Calculated properties

Crystal, Space group, Case, Method, Remark, Magnetization M [μB per atom]
corundum-type vanadium sesquioxide(10-11) surface, "R-3c, No. 167", 4.0 Å film, DFT-HSE06, -, 0.40
Co3Ca2O8, "C2/m, No. 12", -, N12, -, 0.23
FeTa2S6, C2/m, -, r2SCAN+rVV10, -, 0.27
AlCu4Ni2(11-20) surface, "R3m, No. 160", 3.8 Å film, DFT-PBEsol, -, 0.12
Co6TiTa, "Pmm2, No. 25", -, vdW-DF-C09, -, 0.66
AlNi7(100) surface, "I4/mmm, No. 139", 7.0 Å film, DFT-HSE06, "doubtful: the cells may be in different spin or electronic states, so their differences needn't come from the stated change", 0.63
AlCrSe3, "Cmc21, No. 36", -, DFT-HSE06, -, 0.60
dicobalt carbide(110) surface, "Pnnm, No. 58", 12.2 Å film, DFT-PBEsol, -, 0.17
Ga2Mn2Sc2C(100) surface, "C2/m, No. 12", 13.0 Å film, r2SCAN+rVV10, "doubtful: the run may have ended in a false, metastable or unconverged electronic or spin state", 0.93
IrCrTiHf, "I4/mmm, No. 139", -, DFT-r2SCAN, doubtful, 0.23
GaMnMg2N4(010) surface, "Pmn21, No. 31", 11.4 Å film, MS1, -, 0.25
FePt2, I41/amd, "(001) surface, 5.7 Å film", PBEsol+SOC, -, 1.29
NiFe2Mn, "R-3m, No. 166", -, DFT-r2SCAN, -, 2.48
α-manganese dioxide(110) surface, -, 6.9 Å film, HISS, not the ground state, 1.00
NiPd6Cr2(001) surface, "Fmmm, No. 69", 11.6 Å film, DFT-r2SCAN, not the ground state, 0.91
rock-salt CrN, Fm-3m, "(001) surface, 18.2 Å film", DFT-r2SCAN, not the ground state, 1.47